Benchmark for cubic PbTiO3

C11: experiment: 234 GPa (cubic paraelectric, 783 K) | calculated: SevenNet-l3i5 (machine-learned potential) 281.6 GPa; r²SCAN 320.3 GPa; TPSS 327.7 GPa; optB88-vdW 288.4 GPa; SevenNet-0 (machine-learned potential) 279.8 GPa; PET-MAD-S 1.6 (machine-learned potential) 294.5 GPa; PBE+U 280.3 GPa; vdW-DF2 249.7 GPa; PBEsol+U 322.5 GPa; LDA 347.4 GPa; PBEsol 318.2 GPa; BLYP 266.1 GPa; PW91 286.7 GPa; PBE 283.6 GPa
Lattice constant a: experiment: 3.97 Å (cubic); 3.96 Å (cubic perovskite); 3.961 Å (cubic perovskite) | calculated: LDA 3.889 Å; PBEsol 3.92 Å; r²SCAN 3.94 Å; PBE 3.967 Å
C44: experiment: 62 GPa (cubic paraelectric, 783 K) | calculated: PBE+U 98.45 GPa; revTPSS 99.74 GPa; r²SCAN 108.8 GPa; PBEsol 100.6 GPa; PBEsol+U 96.87 GPa; BLYP 100.3 GPa; vdW-DF2 95.71 GPa; optB88-vdW 101 GPa; PET-MAD-S 1.6+D3(BJ) (machine-learned potential) 104.2 GPa; PET-OMAD-S (machine-learned potential) 93.35 GPa; PBE 97.16 GPa; MACE-MPA-0 (machine-learned potential) 94.11 GPa; LDA 104 GPa; TPSS 100.2 GPa